DFT results

Q: What does vdW-DF3-opt2 give for the point defect P<sub>As</sub> (9-fold site) in hexagonal CaPd<sub>6</sub>As<sub>4</sub> in #187 (1 out of 12)?
A: The energy of substitution is -0.3 eV.

Q: What does PBEsol give for the point defect Co<sub>Nb</sub> (12-fold site) in tetragonal Nb<sub>5</sub>Se<sub>4</sub> in #87 (1 out of 15)?
A: The energy of substitution is 0.9 eV.

Q: What does SevenNet-l3i5 (machine-learned potential) give for the point defect Sc<sub>Pd</sub> (site 1 of 2) in D022 TaPd<sub>3</sub> (1 out of 27)?
A: The energy of substitution is 0.5 eV.

Q: What does r²SCAN+D3(BJ)-ATM give for S substituting for As (site 2 of 2) in Ga6PAs5 in P31m (1 in 15) (remark: doubtful)?
A: The energy of substitution is 0.3 eV.

Task: estimate the LDA result for As substituting for O (site 2 of 2) in Mn3B2O6 in Pnnm (1 in 24) (remark: not the ground state; doubtful: it includes the strain energy of another functional's geometry).
Answer: energy of substitution 6.1 eV

Q: What does BEEF-vdW give for Zn substituting for B (site 1 of 5) in MgB7 in Imma (1 in 28)?
A: The energy of substitution is 4.0 eV.

Q: What does r2SCAN give for Ti substituting for Sc (site 1 of 3) in Sc3ZrGe2C2 in P3m1 (1 in 12)?
A: The energy of substitution is -0.3 eV.

Q: What does HSE06 give for O substituting for N in W2NCl8 in P-1 (1 in 4) (remark: doubtful: it includes the strain energy of another functional's geometry)?
A: The energy of substitution is -2.0 eV.

Task: estimate the PET-MAD-S 1.6 (machine-learned potential) result for the point defect Pb<sub>Bi</sub> in hexagonal Zr<sub>2</sub>BiAs in #194 (1 out of 8).
Answer: energy of substitution 0.7 eV

Q: What does PBEsol give for the point defect Si<sub>Ga</sub> (next to 3 As and 1 P) in orthorhombic Ga<sub>3</sub>Al<sub>3</sub>PAs<sub>5</sub> in #25 (1 out of 6) (remark: doubtful)?
A: The energy of substitution is 1.3 eV.

Q: What does PBEsol give for the point defect Zn<sub>Ga</sub> in orthorhombic La<sub>5</sub>Ru<sub>2</sub>Ga in #69 (1 out of 4)?
A: The energy of substitution is 0.7 eV.

Q: What does r²SCAN+SOC give for the point defect In<sub>Nb</sub> in δ′-NbN (1 out of 18) (remark: doubtful: it includes the strain energy of another functional's geometry)?
A: The energy of substitution is 4.8 eV.

Q: What does PBEsol give for the point defect Br<sub>Te</sub> (site 1 of 2) in trigonal Zn<sub>4</sub>S<sub>2</sub>SeTe in #156 (1 out of 8)?
A: The energy of substitution is 0.3 eV.

Q: What does r2SCAN give for the point defect Mn<sub>Mg</sub> in rhombohedral MgGd<sub>3</sub>O in #166 (1 out of 6)?
A: The energy of substitution is 0.5 eV.

Q: What does SOGGA give for the point defect Br<sub>Se</sub> in trigonal CdZn<sub>7</sub>S<sub>7</sub>Se in #156 (1 out of 4) (remark: doubtful: it includes the strain energy of another functional's geometry)?
A: The energy of substitution is 0.6 eV.

Q: What does PET-OMAD-S (machine-learned potential) give for the point defect Hg<sub>Au</sub> in tetragonal Pt<sub>6</sub>AuGa in #123 (1 out of 4)?
A: The energy of substitution is -0.1 eV.

Task: estimate the N12 result for Ge substituting for Al in BaCuZnAl in R3m (1 in 8) (remark: doubtful: it includes the strain energy of another functional's geometry).
Answer: energy of substitution -0.2 eV

Q: What does PBEsol give for the point defect S<sub>O</sub> (next to 1 Hf, 2 La and 1 Sr) in rhombohedral SrLa<sub>2</sub>HfO<sub>6</sub> in #146 (1 out of 18)?
A: The energy of substitution is 3.1 eV.

Q: What does SG4 give for the point defect Pt<sub>Ir</sub> (site 1 of 2) in tetragonal Zr<sub>2</sub>MnIr<sub>2</sub>CuAl<sub>2</sub> in #115 (1 out of 8) (remark: doubtful: it includes the strain energy of another functional's geometry)?
A: The energy of substitution is -0.1 eV.

Task: estimate the BEEF-vdW result for P substituting for S in Cs2TaSI5 in I4mm (1 in 4) (remark: doubtful: it includes the strain energy of another functional's geometry).
Answer: energy of substitution 2.8 eV

Task: estimate the LDA result for Zn substituting for Pt in Nb2Mn3Pt in R-3m (1 in 4) (remark: doubtful: it includes the strain energy of another functional's geometry).
Answer: energy of substitution 0.9 eV

Task: estimate the HSE06 result for the point defect S<sub>O</sub> (site 2 of 8) in triclinic W<sub>3</sub>AlO<sub>8</sub> in #2 (1 out of 32) (remark: doubtful: the cell isn't fully relaxed).
Answer: energy of substitution 4.5 eV

Task: estimate the SCAN+rVV10 result for the point defect Sr<sub>Cs</sub> in tetragonal Cs<sub>2</sub>PdH<sub>2</sub> in #139 (1 out of 10) (remark: doubtful: it includes the strain energy of another functional's geometry).
Answer: energy of substitution -0.3 eV

Task: estimate the PBEsol result for Ta substituting for Mo in V6WMo in Amm2 (1 in 4).
Answer: energy of substitution 0.5 eV